Computed values

With DFT-LDA, we obtain for a neutral Co-on-Y antisite in Y2RuCoSi2 in P-4m2, No. 115 (24-atom cell) (remark: doubtful: the run may have ended in a false, metastable or unconverged electronic or spin state) a DOS within ~0.4 eV of EF of 0.701 states/eV per atom, a net spin magnetization integrated over the cell of 0.002 μ_B and a maximum local spin moment of 0.003 μ_B.
With BEEF-vdW, we obtain for Rh3Al4 in C2/m, No. 12 a DOS within ~0.4 eV of EF of 0.440 states/eV per atom.
With HSE06 hybrid DFT, we obtain for S incorporated on the C sublattice (site 3 of 3) in Ti8C4O3 in C2/m, No. 12 (1 in 8) a DOS within ~0.4 eV of EF of 0.331 states/eV per atom.
Calculations on Ni substituting for In (6-fold site) in Pd2In3 in P-3m1 (1 in 18) with DFT (PBEsol) yield a DOS within ~0.4 eV of EF of 0.439 states/eV per atom.
With r2SCAN meta-GGA, we obtain for Ag incorporated on the Pd sublattice (site 1 of 7) in Pd14ZnAs in Amm2, No. 38 (1 in 28) a DOS within ~0.4 eV of EF of 0.989 states/eV per atom.
With DFT (PBEsol), we obtain for Pd in Fm-3m a DOS within ~0.4 eV of EF of 1.750 states/eV per atom.
With r2SCAN meta-GGA, we obtain for FeCu2Al4 in Fmmm, No. 69 a DOS within ~0.4 eV of EF of 0.466 states/eV per atom.
Calculations on Co substituting for Si in Mn5Si3-type Zr5Si3 in P63/mcm (1 in 12) with HSE06 hybrid DFT yield a DOS within ~0.4 eV of EF of 0.475 states/eV per atom.
Calculations on a neutral Ge vacancy (site 2 of 4) in Sn5Ge7 in P2, No. 3 (24-atom cell) with r2SCAN meta-GGA yield a DOS within ~0.4 eV of EF of 0.216 states/eV per atom.
Calculations on LaTi7Ni4 in Cm, No. 8 (close pair) with r2SCAN meta-GGA yield a DOS within ~0.4 eV of EF of 1.160 states/eV per atom and an energy change ΔE on forming the pair from isolated defects of -0.866 eV.
Calculations on Al incorporated on the Si sublattice (3-fold site) in Sc2FeSi2 in C2/m, No. 12 (1 in 12) with vdW-DF2 yield a DOS within ~0.4 eV of EF of 0.705 states/eV per atom.
With DFT (PBEsol), we obtain for F incorporated on the Cl sublattice in a sheet of OsO2Cl2 (1 in 8) a DOS within ~0.4 eV of EF of 0.684 states/eV per atom and a spin polarization P close to the Fermi level of -0.22 %.
Calculations on Li incorporated on the Ti sublattice in ordered Zr0.5Ti0.5Te2 in P2/m, No. 10 (1 in 4) with r2SCAN+rVV10 yield a DOS within ~0.4 eV of EF of 0.385 states/eV per atom.
With DFT (PBEsol), we obtain for Zn substituting for Al in Hf4AlGe7 in C2 (1 in 4) a DOS within ~0.4 eV of EF of 0.232 states/eV per atom.
With HISS, we obtain for Rh incorporated on the Si sublattice in Co2FeSi in Fm-3m, No. 225 (1 in 8) (remark: doubtful) a DOS within ~0.4 eV of EF of 0.154 states/eV per atom and a net spin magnetization integrated over the cell of 49.01 μ_B.
With v2-sregTM, we obtain for Au incorporated on the Zn sublattice (site 2 of 3) in Sr2Zn4In3Ge in C222, No. 21 (1 in 12) a DOS within ~0.4 eV of EF of 0.377 states/eV per atom.
Calculations on Br incorporated on the Te sublattice (6-fold site) in Nb3Te4 in P6_3/m, No. 176 (1 in 16) with HSE06 hybrid DFT yield a DOS within ~0.4 eV of EF of 0.277 states/eV per atom.
Calculations on a neutral Hf-on-Y antisite (site 1 of 2) in CaY2HfP4 in P2/m, No. 10 (32-atom cell) with r2SCAN meta-GGA yield a DOS within ~0.4 eV of EF of 0.132 states/eV per atom.
Calculations on a neutral Zr vacancy in ZrRhNiIn in F-43m, No. 216 (32-atom cell) with r2SCAN+rVV10+SOC yield a DOS within ~0.4 eV of EF of 0.740 states/eV per atom.
With r2SCAN meta-GGA, we obtain for VSi2 (vanadium disilicide) in I4/mmm, No. 139 a DOS within ~0.4 eV of EF of 0.402 states/eV per atom.
Calculations on a nanosheet of CuZnBi with MS-PBEl (remark: doubtful) yield a DOS within ~0.4 eV of EF of 0.259 states/eV per atom.
Calculations on a neutral Sc-on-Pd antisite in ScTiPd2 in P4/mmm, No. 123 (32-atom cell) with HISS yield a DOS within ~0.4 eV of EF of 0.650 states/eV per atom.
Calculations on YZr4O9 in P1 with SCAN (remark: doubtful: the average over energy may be far from the value at the Fermi level itself, and can even change the other way) yield a DOS within ~0.4 eV of EF of 0.294 states/eV per atom.
Calculations on a neutral Rh vacancy (site 2 of 3) in Sr2Rh4BiSb3 in C222, No. 21 (30-atom cell) with r2SCAN meta-GGA yield a DOS within ~0.4 eV of EF of 0.625 states/eV per atom.
Calculations on a neutral Rh self-interstitial in BaIrRhO6 in P312, No. 149 (27-atom cell) with DFT (PBEsol) (remark: doubtful: the average over energy may be far from the value at the Fermi level itself, and can even change the other way) yield a DOS within ~0.4 eV of EF of 0.581 states/eV per atom.
With HISS, we obtain for Ag5Cu in Amm2, No. 38 a DOS within ~0.4 eV of EF of 0.237 states/eV per atom.
With HSEsol, we obtain for Sc incorporated on the Ti sublattice in TiAgZn6 in P4/mmm, No. 123 (1 in 4) a DOS within ~0.4 eV of EF of 0.278 states/eV per atom.
With DFT (PBEsol), we obtain for Ta incorporated on the Nb sublattice in NbFeIr2 in P4/mmm, No. 123 (1 in 8) a DOS within ~0.4 eV of EF of 0.769 states/eV per atom, a spin polarization P close to the Fermi level of -30.03 %, a net spin magnetization integrated over the cell of 7.679 μ_B and a maximum local spin moment of 1.221 μ_B.
With DFT (PBEsol), we obtain for a neutral Co-on-Cr antisite in V4CrCo in P4/mmm, No. 123 (24-atom cell) a DOS within ~0.4 eV of EF of 1.096 states/eV per atom.
Calculations on Cd incorporated on the Cu sublattice in PdCuSn4 in Fmmm, No. 69 (1 in 4) with optPBE-vdW yield a DOS within ~0.4 eV of EF of 0.413 states/eV per atom.
With r2SCAN meta-GGA, we obtain for a neutral C self-interstitial in Ti2CSi in P6_3/mmc, No. 194 (32-atom cell) a DOS within ~0.4 eV of EF of 0.339 states/eV per atom.
With HSE06 hybrid DFT, we obtain for Ti6CoRu7Al2 in C2 a DOS within ~0.4 eV of EF of 0.187 states/eV per atom.